At the r2SCAN molecular dynamics level, the recoil ejection of TiCl from the surface of initially bare TiN(100), then modified (added Cl: 2.8 per nm²) (kick along the outward normal to the group TiCl as a whole, which has 5 Ti-N bonds to the surface and whose Ti lies 2.31 Å below the highest atom, 0.71 nm² cell at 0 K) (remark: not checked against measurements) shows an estimated kinetic energy of outward center-of-mass motion of escaped TiCl for a recoil of 8.573 eV of 0.23 eV, an estimated kinetic energy of outward center-of-mass motion of escaped TiCl for a recoil of 9.045 eV of 0.58 eV and an estimated kinetic energy of outward center-of-mass motion of escaped TiCl for a recoil of 11.63 eV of 3.09 eV.